Simulation summary

Sr2ZrPt3Sb4 (P-4m2), -1.2% biaxial strain in the (001) plane by r2SCAN → strain normal to the (001) plane 1.418 %
Nb4VRh5 (P4/mmm), +1.5% biaxial strain in the (001) plane by r2SCAN → strain normal to the (001) plane -1.347 %